Simulation summary

Within DFT (r2SCAN), rhombohedral Ni4As3SeS4 (R3, rhombohedral) is found to have a D(E_F) of 0.31 per eV per atom.